DFT results

hydroxylated m-ZrO$_{2}$($\bar{1}$11) with 4.5 bridging OH groups per nm², reaction O-Zr(C5H5)(NMe2)2* → O-ZrH(C5H5)(NMe2)* + MeN=CH2 (β-hydride elimination; following O-H* + ZrCp(NMe2)3 → O-Zr(C5H5)(NMe2)2* + HNMe2; the grafted Zr is bonded to two O of the surface), slab model with a 1.33 nm² lateral cell; r2SCAN+rVV10; length of the newly formed Zr-H bond in the product 1.95 Å
reaction (Cp)* → CHCHCHCHCH* on Si-terminated Mo5Si3(110); rev-vdW-DF2; breaking C–C bond length in the transition state 2.09 Å; ν‡ (magnitude of the imaginary frequency, fixed slab) 361 cm⁻¹; net Bader charge on the adsorbate in the activated complex -1.63 e; ZPE correction to the forward barrier -0.08 eV
SiO$_{2}$(101) (α-cristobalite, single SiOH: 4.9 nm⁻²), N atom (in CH6AlN2; bonded to 2 H and N, and to Si of the surface) of the adsorbed product of the step O-AlMe2* + N2H4 → O-AlMe(NHNH2)* + CH4 (earlier: AlMe3 monomer binds at O-H and loses Me as CH4), adsorbed at an areal density of 0.61/nm²; r2SCAN ΔSCF on r2SCAN+rVV10 geometries (remark: not checked against measurements; the product may have lower forms); N 1s binding energy minus that of N bonded to 2 H and N in gaseous N$_{2}$H$_{4}$ 1.17 eV; N 1s BE shift due to initial-state effects (ref. N bound to 2 H and N in N$_{2}$H$_{4}$ vapour) 2.66 eV; core-hole screening contribution to the N 1s binding energy shift with respect to N bound to 2 H and another N in gaseous N$_{2}$H$_{4}$ -1.49 eV
alpha-Al$_{2}$O$_{3}$, Mo in an interstitial position ($\mathrm{Mo_{i}}$), charge +1, spin 1/2, about Ci symmetry, nucleus: Al with 6 O at 1.80 to 2.17 Å and 1 Mo at 2.26 Å, 2.26 Å from the atom with the most spin, mean of 2 alike; r2SCAN on HSE06 geometries (remark: the isotropic part lacks core polarization); ²⁷Al Fermi contact coupling A$_{iso}$ -28.8 MHz; axial part b of the aluminum-27 hyperfine interaction (A∥ = A$_{iso}$ + 2b) 0.54 MHz
cubic diamond (C), Mg–H defect pair ($\mathrm{Mg_{C}}$–$\mathrm{H_{i}}$), charge 0, spin 1/2, about Cs symmetry, nucleus: Mg with 1 H at 1.56 Å and 10 C at 1.80 to 2.49 Å, part of the defect, 1.8 Å from the atom with the most spin; HSE06 (remark: the isotropic part lacks core polarization); smallest-magnitude principal value of the ²⁵Mg hyperfine tensor 0.73 MHz; principal value of A(²⁵Mg) with the second-largest magnitude 22.9 MHz; largest-magnitude principal value of the ²⁵Mg hyperfine tensor 23.2 MHz
ordered Hf$_{0.5}$Zr$_{0.5}$O$_{2}$ (Pc, #7), La–Ta defect pair ($\mathrm{La_{Zr}}$–$\mathrm{Ta_{Hf}}$), ferroelectric orthorhombic phase with alternating (001) planes of Hf and Zr, q = +1, S = 1/2, near-C1 symmetry; r2SCAN on HSE06 geometries (remark: a lower, rearranged state exists); sum of Hf atomic spin populations -0.01 electrons; sum of La atomic spin populations 0.03 electrons; sum of O atomic spin populations 0.99 electrons; sum of Ta atomic spin populations 0.00 electrons; sum of Zr atomic spin populations -0.02 electrons
reaction Ta(CH$_{3}$)$_{3}$Cl$_{2}$* → Ta(CH$_{3}$)$_{2}$Cl$_{2}$* + CH$_{3}$* on Al-terminated Al$_{3}$Ta(110) whose surface already holds 5.0 C$_{2}$H$_{5}$ per nm², slab area 1.4 × 10⁻¹⁴ cm² per cell; harmonic transition-state theory on optB88-vdW//rev-vdW-DF2 (remark: the same calculation in rev-vdW-DF2 missed its lab check on clean surfaces' barriers; the barrier may be too high, as the path starts above the reactants' lowest state; a lower path may have been missed; may be too fast, as any rise to the separated fragments isn't counted; DFT didn't follow the whole path); log10(k$_{f}$/s⁻¹) at 200 °C -4.3; log10(k$_{f}$/s⁻¹) at 300 °C -1.5; log10(k$_{f}$/s⁻¹) at 400 °C 0.5; log10(reaction probability per collision from the gas) at 300 °C, site blocking by the layer ignored -13.8
RhAl (Pm$\bar{3}$m, #221), under uniaxial tension along [100], all other stress components relaxed; RPBE (remark: past the first instability in r2SCAN); true stress in tension at 42.5% strain 35.2 GPa; true stress in tension at 45% strain 36.5 GPa; true stress in tension at 47.5% strain 37.3 GPa; true stress in tension at 50% strain 37.9 GPa; true stress in tension at 52.5% strain 38.2 GPa; true stress in tension at 55% strain 38.3 GPa
amorphous In-Ga-Zn oxide (In:Ga:Zn = 1:4:1), O atom (bonded to 1 In and 2 Ga at 1.84 to 2.28 Å), defect-free, quenched sample 4; r²SCAN (remark: such values missed their lab check; a learned potential made the glass); NQCC C_Q for ¹⁷O 5.16 MHz; EFG asymmetry parameter η 0.67
layered hexagonal (held flat) Al0.75Sc0.25N with Mg on 4.17% of the cation sites and Hf on 4.17% of the cation sites, stress-free, one quasi-random Al32Sc12Hf2Mg2N48 cell; r2SCAN+rVV10; average Bader charge of Al 2.51 e; average Bader charge of Hf 2.35 e; average Bader charge of Sc 1.88 e; average Bader charge of Mg 1.70 e; average Bader charge of N -2.31 e
hexagonal La$_{2}$O$_{3}$, Si–O defect pair ($\mathrm{Si_{La}}$–$\mathrm{O_{i}}$), charge -1, on the O site with 4 La at 2.37 to 2.45 Å, atom: O with 1 Si at 1.68 Å and 3 La at 2.63 to 2.77 Å, 1.7 Å from the defect; PBEsol ΔSCF on r2SCAN geometries (remark: such values missed their lab check); oxygen 1s core-electron binding energy minus its value at the same site in the defect-free lattice 0.71 eV; O 1s core-level shift with respect to the site-averaged pristine bulk value 0.84 eV
β-Ga2O3 (C2/m), Tc on Ga's site, charge +1, spin 3/2, on the Ga site with 6 O at a mean 2.00 Å, about Cs symmetry, nucleus: Ga with 4 O at 1.82 to 1.86 Å, 3.38 Å from the atom with the most spin, mean of 2 alike, the higher in isotropic coupling's size of 2 such; HSE06 (remark: the isotropic part lacks core polarization); ⁶⁹Ga A-tensor eigenvalue of least magnitude 15.3 MHz; intermediate-magnitude principal value of the ⁶⁹Ga hyperfine tensor 15.5 MHz; ⁶⁹Ga A-tensor eigenvalue of largest magnitude 19.2 MHz
wurtzite AlN (P63mc), Ca on Al's site next to Ti on Al's site, in its lowest form at each charge; HSE06 (remark: its two charges lie on unlike sites or axes; not checked against measurements); thermodynamic transition level ε(0/-1) relative to the valence band maximum at a hydrostatic volumetric strain of -1.5% 4.254 eV; thermodynamic transition level ε(0/-1) relative to the valence band maximum at a hydrostatic volumetric strain of +1.5% 4.144 eV; ε(0/-1) − E$_{VBM}$ at -2% biaxial (001) strain 4.503 eV; ε(0/-1) − E$_{VBM}$ at +2% biaxial (001) strain 3.862 eV; Fermi level above E$_{V}$ at which the stable charge state changes between 0 and -1, for the lowest-energy defect orientation at -1% strain under uniaxial stress along [100] 4.264 eV; Fermi level above E$_{V}$ at which the stable charge state changes between 0 and -1, for the lowest-energy defect orientation at +1% strain under uniaxial stress along [100] 4.138 eV
amorphous InGaZnO_x (In/Ga/Zn molar ratio 1/2/1), Zn atom (bonded to 4 O; 2.87 Å from the defect) at interstitial H (charge -1; as a hydroxyl; nearest metals Zn at 2.5 Å, Ga at 2.5 Å, Ga at 2.6 Å, Zn at 2.9 Å and Ga at 3.1 Å); r²SCAN (remark: such values missed their lab check; a learned potential made the glass; it may ionize in a larger cell; metals trap two of the electrons, and in HSE06 such forms are almost never as stable as charge +1; includes a lasting rearrangement of the glass); C_Q (e²qQ/h) of ⁶⁷Zn -9.7 MHz; EFG asymmetry parameter η 0.66
wurtzite ZnO(10$\bar{1}$0) face after fluorination to 11.9 F atoms per nm², surface Zn atom (bonded to 3 F and O, and to Cl of the adsorbate; 1.3 Å below the adsorbate-free surface's top heavy atom) beside reacted TaCl5 (split into Cl4Ta (on F, O and Zn) and Cl (on Zn)), adsorbed at an areal density of 0.75/nm²; r2SCAN on r2SCAN+rVV10 geometries (remark: the surface is metastable, as it has a lower form; other products may be lower); initial-state Bader charge of Zn (no core hole) 1.38 e; net Bader charge of the core-ionized zinc atom, core-hole charge included 1.97 e
amorphous InGaZnO_x (In/Ga/Zn molar ratio 1/1/2), O atom (neighbours Ga at 1.91 Å (which has 4 O), Ga at 1.98 Å (4 O), In at 2.19 Å (5 O), In at 2.26 Å (6 O); 2.0 Å from the defect) at an O vacancy (charge +2; the missing O was bonded to 1 In and 2 Ga; nearest metals Ga at 1.8 Å, In at 2.4 Å, Ga at 2.7 Å, Ga at 3.2 Å and In at 3.6 Å); LAK with a full core hole on r2SCAN geometries (remark: such values missed their lab check; a learned potential made the glass); O K-edge absorption onset shift relative to the same atom without the defect -0.10 eV; shift in the center of gravity of the O K-edge absorption relative to the same atom without the defect 0.07 eV